Simulation summary

TiZrGe2As2 (P4mm) / hybrid DFT (HSE06) / heat of formation: -0.7 eV per atom
Sc2ZrN2 (R-3m) / hybrid DFT (HSE06) (remark: doubtful: it includes the strain energy of another functional's geometry) / heat of formation: -1.6 eV per atom